When tantalum dioxide (110) on K<sub>2</sub>PtS<sub>2</sub> (011) is calculated with r2SCAN+rVV10 (remark: this method failed a lab check: work of separation), the interfacial work of separation is 0.689 J m-2.

When zirconium oxysulfide (110)/tungsten diselenide (0001) is calculated with r2SCAN+rVV10 with HSE06 band edges, the valence band offset of ZrOS with respect to WSe<sub>2</sub> is -1.71 eV and the conduction band offset of ZrOS with respect to WSe<sub>2</sub> is 0.354 eV.

We ran r2SCAN+rVV10 with HSE06 band edges on I-42d AgAlS2(110) on P-3m1 BaMg2As2(0001) and found that its valence band offset of AgAlS<sub>2</sub> with respect to BaMg<sub>2</sub>As<sub>2</sub> is -1.15 eV and its conduction band offset of AgAlS<sub>2</sub> with respect to BaMg<sub>2</sub>As<sub>2</sub> is 0.467 eV.

When magnesium (0001) on ruthenium diarsenide (001) is calculated with r2SCAN+rVV10 (remark: this method failed a lab check: work of separation), the interfacial work of separation is 2.39 J m-2.

When barium stannate (110)/cuprous oxide (110) is calculated with r2SCAN+rVV10 with HSE06 band edges, the valence band offset of BaSnO<sub>3</sub> with respect to Cu<sub>2</sub>O is -2.03 eV and the conduction band offset of BaSnO<sub>3</sub> with respect to Cu<sub>2</sub>O is -1.39 eV.

When Ca<sub>3</sub>SnO (110)/Te<sub>3</sub>SeO<sub>8</sub> (001) is calculated with r2SCAN+rVV10 with HSE06 band edges, the valence band offset of Ca<sub>3</sub>SnO with respect to Te<sub>3</sub>SeO<sub>8</sub> is 3.85 eV and the conduction band offset of Ca<sub>3</sub>SnO with respect to Te<sub>3</sub>SeO<sub>8</sub> is 0.175 eV.

When magnesium iodide/tungsten diselenide bilayer is calculated with r2SCAN+rVV10 with HSE06 band edges, the conduction band offset of MgI<sub>2</sub> with respect to WSe<sub>2</sub> is 0.993 eV.

When copper (111) on gadolinium tantalate (010) is calculated with r2SCAN+rVV10 (remark: this method failed a lab check: work of separation), the interfacial work of separation is 0.744 J m-2.

When lanthanum oxyorthosilicate (100) on sodium hydride (100) is calculated with r2SCAN+rVV10, the interfacial work of separation is 0.603 J m-2, the shortest interfacial contact distance is 2.25 Å and the interface dipole (ID) is -0.666 eV.

When lutetium (10-11) on niobium disilicide (10-10), fit 4 is calculated with r2SCAN+rVV10, the interfacial work of separation is 3.57 J m-2, the shortest interfacial contact distance is 2.62 Å and the ΔΦ (Lu relative to NbSi<sub>2</sub>) is -0.957 eV.

We ran r2SCAN+rVV10 on ZnH<sub>8</sub>C<sub>6</sub>O<sub>4</sub> in P-1 and found that its volumetric mass density is 2.01 g/cm³, its formation energy ΔE<sub>cp</sub> relative to the most competing phases is 102 meV/atom and its energy of cohesion is 4.72 eV atom⁻¹.

When ruthenium diantimonide (101) on silver oxide (100) is calculated with r2SCAN+rVV10, the interfacial work of separation is 1.71 J m-2, the shortest interfacial contact distance is 2.04 Å and the interface dipole (ID) is -0.722 eV.

We ran r2SCAN+rVV10 with HSE06 band edges on Bi<sub>2</sub>Te<sub>2</sub>S/SiH bilayer and found that its conduction band offset of Bi<sub>2</sub>Te<sub>2</sub>S with respect to SiH is -2.26 eV.

When Fm-3m BaO(100) on I-42d ZnGeAs2(110), fit 2 is calculated with r2SCAN+rVV10 with HSE06 band edges, the valence band offset of BaO with respect to ZnGeAs<sub>2</sub> is -0.0485 eV and the conduction band offset of BaO with respect to ZnGeAs<sub>2</sub> is 2.16 eV.

We ran r2SCAN+rVV10 with HSE06 band edges on CZTS (100)/potassium tantalate (100) and found that its valence band offset of Cu<sub>2</sub>ZnSnS<sub>4</sub> with respect to KTaO<sub>3</sub> is 2.65 eV and its conduction band offset of Cu<sub>2</sub>ZnSnS<sub>4</sub> with respect to KTaO<sub>3</sub> is 0.553 eV.

We ran r2SCAN+rVV10 with HSE06 band edges on ZrS2 on MoSe2 (remark: this method failed a lab check: barrier for holes) and found that its valence band offset of MoSe<sub>2</sub> with respect to ZrS<sub>2</sub> is 1.32 eV.

When dirhodium phosphide (100) on copper (100), fit 3 is calculated with r2SCAN+rVV10, the interfacial work of separation is 4.09 J m-2, the shortest interfacial contact distance is 2.53 Å and the ΔΦ (Rh<sub>2</sub>P relative to Cu) is 0.0205 eV.

We ran r2SCAN+rVV10 with HSE06 band edges on Sr<sub>2</sub>PdO<sub>3</sub> (001)/monoclinic hafnium oxide (10-1) and found that its valence band offset of Sr<sub>2</sub>PdO<sub>3</sub> with respect to HfO<sub>2</sub> is 1.57 eV and its conduction band offset of Sr<sub>2</sub>PdO<sub>3</sub> with respect to HfO<sub>2</sub> is -2.06 eV.

We ran r2SCAN+rVV10 on Pd<sub>5</sub>B<sub>2</sub> (100) on La<sub>2</sub>Pd<sub>2</sub>O<sub>5</sub> (110) (remark: this method failed a lab check: work of separation) and found that its interfacial work of separation is 2.16 J m-2.

When aluminum (100) on TiW (100) [bcc (100)] is calculated with r2SCAN+rVV10, the interfacial work of separation is 3.61 J m-2, the shortest interfacial contact distance is 2.61 Å and the ΔΦ (Al relative to TiW) is 0.588 eV.

We ran r2SCAN+rVV10 on monolayer PdS2 on Os(0001) (remark: the sheet didn't stay whole) and found that its unrelaxed W<sub>sep</sub> is 2.07 J m-2, its interlayer spacing at the contact is 2.24 Å, its work function Φ of the contact is 5.47 eV and its sheet-induced vacuum level shift is -0.501 eV.

We ran a dielectric-dependent hybrid + SOC on KNbO3/La0.5Y0.5ScO3 on KTaO3(001) (remark: this method failed a lab check: barrier for electrons) and found that its conduction band offset of La<sub>0.5</sub>Y<sub>0.5</sub>ScO<sub>3</sub> with respect to KNbO<sub>3</sub> is 3.23 eV.

We ran r2SCAN+rVV10 with HSE06 band edges on a Ni<sub>5</sub>Ge<sub>3</sub> (001) contact on InGaN<sub>2</sub> (010) [wurtzite (10-10)] (remark: this method failed a lab check: a barrier's change between two metals on one substrate) and found that its n-type Schottky barrier is 0.192 eV and its p-type Schottky barrier is 1.40 eV.

When F-43m InSb(110) on Pnma CaTiO3(001) is calculated with r2SCAN+rVV10 with HSE06 band edges, the valence band offset of InSb with respect to CaTiO<sub>3</sub> is 3.40 eV and the conduction band offset of InSb with respect to CaTiO<sub>3</sub> is -0.311 eV.